{"compound": "C21H17ClFN3O2", "space_group": "P1, No. 1", "method": "r2SCAN + SOC", "valence spin splitting [meV]": 0.00, "conduction spin splitting [meV]": 0.00}
{"compound": "CoMnP4O12", "space_group": "C2/c, No. 15", "method": "DFT-HSE06", "sizes of the largest moments within atomic spheres (Mn) [μB]": 4.23, "sizes of the largest moments within atomic spheres (Co) [μB]": 2.65}